Simulation summary

[transition-state theory with Eckart tunneling on ωB97M-V//ωB97X-D3(BJ)] the gas-phase protolysis SiCl(CH3)(OCH3)2 + CH3OH → SiCl(OCH3)3 + CH4 (remark: this method missed its lab check on rates): log10 of the rate constant in cm³ molecule⁻¹ s⁻¹ (100 °C, high-pressure limit) = -37.0, log10 of the rate constant in cm³ molecule⁻¹ s⁻¹ (200 °C, high-pressure limit) = -32.5, log10 of the rate constant in cm³ molecule⁻¹ s⁻¹ (300 °C, high-pressure limit) = -29.5, log10 of the rate constant in cm³ molecule⁻¹ s⁻¹ (400 °C, high-pressure limit) = -27.4
[transition-state theory with Eckart tunneling on PW6B95-D3(BJ)//ωB97X-D3(BJ)] gas-phase reaction MoH2Cp2 + Si(NH2)(OSiH3)3 → MoH2(NH2)Cp + Si(OSiH3)3(cyclo[CHCHCHCHCH]), second reactant: a molecular model of an amino group on oxide; surface modeled: silicon oxynitride (remark: not checked against measurements; another of the model's groups binds in the highest saddle, which may lie too low; part of the path wasn't followed, so the barrier may be higher): log10 of the rate constant in cm³ molecule⁻¹ s⁻¹ (100 °C, high-pressure limit) = -49.5, log10 of the rate constant in cm³ molecule⁻¹ s⁻¹ (200 °C, high-pressure limit) = -42.8, log10 of the rate constant in cm³ molecule⁻¹ s⁻¹ (300 °C, high-pressure limit) = -38.5, log10 of the rate constant in cm³ molecule⁻¹ s⁻¹ (400 °C, high-pressure limit) = -35.4
[transition-state theory with Eckart tunneling on r²SCAN-D4//ωB97X-D3(BJ)] protolytic elimination of CH4 from Sn(CH3)4 + HI to form Sn(CH3)3I in the gas phase (remark: the same calculation in ωB97M-V missed its lab check on rates): log10 of the rate constant in cm³ molecule⁻¹ s⁻¹ (100 °C, high-pressure limit) = -21.0, log10 of the rate constant in cm³ molecule⁻¹ s⁻¹ (200 °C, high-pressure limit) = -19.3, log10 of the rate constant in cm³ molecule⁻¹ s⁻¹ (300 °C, high-pressure limit) = -18.2, log10 of the rate constant in cm³ molecule⁻¹ s⁻¹ (400 °C, high-pressure limit) = -17.4
[transition-state theory with Eckart tunneling on PBE0-D3(BJ)//ωB97X-D3(BJ)] gas-phase ligand exchange Pt(CH3)3Cp + GeH4 → PtH(CH3)2Cp + GeH3CH3 (remark: not checked against measurements; part of the path wasn't followed, so the barrier may be higher): log10 of the rate constant in cm³ molecule⁻¹ s⁻¹ (100 °C, high-pressure limit) = -34.0, log10 of the rate constant in cm³ molecule⁻¹ s⁻¹ (200 °C, high-pressure limit) = -29.8, log10 of the rate constant in cm³ molecule⁻¹ s⁻¹ (300 °C, high-pressure limit) = -27.0, log10 of the rate constant in cm³ molecule⁻¹ s⁻¹ (400 °C, high-pressure limit) = -25.0
[transition-state theory with Eckart tunneling on ωB97M-V//ωB97X-D3(BJ)] HfI4 + TiCl4 → HfClI3 + TiCl3I (gas-phase ligand exchange) (remark: not checked against measurements; a lower saddle may exist; overstated, as the saddle lies below the reactants): log10 of the rate constant in cm³ molecule⁻¹ s⁻¹ (100 °C, high-pressure limit) = -14.2, log10 of the rate constant in cm³ molecule⁻¹ s⁻¹ (200 °C, high-pressure limit) = -14.4, log10 of the rate constant in cm³ molecule⁻¹ s⁻¹ (300 °C, high-pressure limit) = -14.5, log10 of the rate constant in cm³ molecule⁻¹ s⁻¹ (400 °C, high-pressure limit) = -14.6
[transition-state theory with Eckart tunneling on CCSD(T)//ωB97X-D3(BJ)] InCl3 + SiH2I2 → InCl2I + SiH2ClI (gas-phase ligand exchange) (remark: not checked against measurements; its basis overbinds saddles with such heavy atoms, so the barrier is probably too low): log10 of the rate constant in cm³ molecule⁻¹ s⁻¹ (100 °C, high-pressure limit) = -18.1, log10 of the rate constant in cm³ molecule⁻¹ s⁻¹ (200 °C, high-pressure limit) = -17.5, log10 of the rate constant in cm³ molecule⁻¹ s⁻¹ (300 °C, high-pressure limit) = -17.0, log10 of the rate constant in cm³ molecule⁻¹ s⁻¹ (400 °C, high-pressure limit) = -16.7
[transition-state theory with Eckart tunneling on PW6B95-D3(BJ)//ωB97X-D3(BJ)] the gas-phase protolysis GeH2Cl2 + H2 → GeH3Cl + HCl (remark: the same calculation in ωB97M-V missed its lab check on rates): log10 of the rate constant in cm³ molecule⁻¹ s⁻¹ (100 °C, high-pressure limit) = -40.0, log10 of the rate constant in cm³ molecule⁻¹ s⁻¹ (200 °C, high-pressure limit) = -34.0, log10 of the rate constant in cm³ molecule⁻¹ s⁻¹ (300 °C, high-pressure limit) = -30.1, log10 of the rate constant in cm³ molecule⁻¹ s⁻¹ (400 °C, high-pressure limit) = -27.3
[transition-state theory with Eckart tunneling on PW6B95-D3(BJ)//ωB97X-D3(BJ)] protolytic elimination of HBr from BBr(OH)2 + H2O to form B(OH)3 in the gas phase (remark: the same calculation in ωB97M-V missed its lab check on rates): log10 of the rate constant in cm³ molecule⁻¹ s⁻¹ (100 °C, high-pressure limit) = -18.2, log10 of the rate constant in cm³ molecule⁻¹ s⁻¹ (200 °C, high-pressure limit) = -17.1, log10 of the rate constant in cm³ molecule⁻¹ s⁻¹ (300 °C, high-pressure limit) = -16.4, log10 of the rate constant in cm³ molecule⁻¹ s⁻¹ (400 °C, high-pressure limit) = -15.9